First-principles data

Q: What does GGA-PBEsol give for Ag6ZnSn [Pmm2]?
A: The lowest optical phonon frequency at Γ (imaginary shown as negative) is 65.94 cm⁻¹.

Q: What does MACE-MPA-0 (machine-learned potential) give for HgGaS2Cl [P2/m]?
A: The lowest optical phonon frequency at Γ (imaginary shown as negative) is -65.89 cm⁻¹.

Q: What does GGA-PBE give for chalcopyrite silver aluminum selenide [I-42d] ((110) biaxial strain, ε∥ = +3%, ε⊥ = 0)?
A: The lowest optical phonon frequency at Γ (imaginary shown as negative) is 31.70 cm⁻¹.

Q: What does SevenNet-l3i5 (machine-learned potential) give for Mo₂ZrSi₂ (molybdenum zirconium silicide) [I4/mmm]?
A: The lowest optical phonon frequency at Γ (imaginary shown as negative) is 101.8 cm⁻¹.

Task: estimate the r²SCAN result for La₄N₃F₃ [P2/m].
Answer: lowest optical phonon frequency at Γ (imaginary shown as negative) -75.78 cm⁻¹

Q: What does PBEsol+D3 give for zinc silicon nitride [R3m]?
A: The lowest optical phonon frequency at Γ (imaginary shown as negative) is 148.8 cm⁻¹.

Task: estimate the GGA-PBE result for CsCu₃S₂ (cesium copper sulfide) [P-3m1] (under uniaxial strain of -4.5% in the [1-100] direction, other dimensions fixed).
Answer: lowest optical phonon frequency at Γ (imaginary shown as negative) 54.35 cm⁻¹, ε∞ (isotropic average) 5.051 and mean long-wavelength refractive index 2.248

Q: What does MACE-MPA-0 (machine-learned potential) give for V₃WC₄ (vanadium tungsten carbide) [Pm-3m]?
A: The lowest optical phonon frequency at Γ (imaginary shown as negative) is 148.7 cm⁻¹.

Q: What does WC give for a freestanding sheet of vanadium disulfide (cell parameters taken from TaS₂)?
A: The lowest optical phonon frequency at Γ (imaginary shown as negative) is 62.40 cm⁻¹.

Task: estimate the Tersoff (force field) result for ordered Si₀.₅Ge₀.₅ [Amm2] (+1.2% (100) biaxial strain).
Answer: lowest optical phonon frequency at Γ (imaginary shown as negative) 126.0 cm⁻¹

Task: estimate the PET-MAD-S 1.6 (machine-learned potential) result for Ga4SeS3 [Pm] (remark: doubtful: it relaxed to a cell whose proportions differ from the given one's by over 8%).
Answer: lowest optical phonon frequency at Γ (imaginary shown as negative) 58.39 cm⁻¹

Task: estimate the GGA-PBE result for L21 ScAg₂In.
Answer: lowest optical phonon frequency at Γ (imaginary shown as negative) 99.45 cm⁻¹

Task: estimate the GGA-PBEsol result for Sc₂AlN₃ (scandium aluminum nitride) [P-3m1].
Answer: lowest optical phonon frequency at Γ (imaginary shown as negative) 185.7 cm⁻¹

Task: estimate the r²SCAN result for rhombohedral Sb [R-3m].
Answer: lowest optical phonon frequency at Γ (imaginary shown as negative) 112.4 cm⁻¹

Q: What does SevenNet-0 (machine-learned potential) give for Ca₂BeF₆ (calcium beryllium fluoride) [Immm]?
A: The lowest optical phonon frequency at Γ (imaginary shown as negative) is -254.4 cm⁻¹.

Q: What does PET-OMAD-S (machine-learned potential) give for β-lithium aluminide [Fd-3m] (ε_[001] = +1%, uniaxial)?
A: The lowest optical phonon frequency at Γ (imaginary shown as negative) is 264.4 cm⁻¹.

Q: What does PET-OMat-S (machine-learned potential) give for Cs₂PbCuBr₆ (cesium lead copper bromide) [Fm-3m]?
A: The lowest optical phonon frequency at Γ (imaginary shown as negative) is 22.34 cm⁻¹.

Task: estimate the PET-OMat-S (machine-learned potential) result for the Ti-Ru-Ni-Pt compound TiRuNiPt [P4mm].
Answer: lowest optical phonon frequency at Γ (imaginary shown as negative) 103.3 cm⁻¹

Q: What does PET-OMAD-S (machine-learned potential) give for the Ta-Mo-Li compound Ta₂MoLi [Fm-3m]?
A: The lowest optical phonon frequency at Γ (imaginary shown as negative) is 115.7 cm⁻¹.

Q: What does GGA-PBEsol give for ZrSn3C4 [P-43m]?
A: The lowest optical phonon frequency at Γ (imaginary shown as negative) is 125.3 cm⁻¹ and the ε∞ (isotropic average) is 11.16.

Q: What does GGA-PBEsol give for CO2 [P6222]?
A: The lowest optical phonon frequency at Γ (imaginary shown as negative) is -245.3 cm⁻¹, the ε∞ (isotropic average) is 3.330, the mean long-wavelength refractive index is 1.825 and the Δn (ne − no) is 0.000.
When CO2 (cubic) is measured, the refractive index is 1.4 (at 589 nm, solid CO2).

Q: What does GGA-PBE give for Mg2Pb [Fm-3m]?
A: The lowest optical phonon frequency at Γ (imaginary shown as negative) is 164.9 cm⁻¹.

Q: What does GGA-PBE give for ordered Ti₀.₅Zr₀.₅N [P4/mmm] (pressure: 4 GPa)?
A: The lowest optical phonon frequency at Γ (imaginary shown as negative) is 221.1 cm⁻¹.

Task: estimate the GGA-PBE result for cubic barium stannate [Pm-3m] (-1.2% (110) biaxial strain).
Answer: lowest optical phonon frequency at Γ (imaginary shown as negative) 118.4 cm⁻¹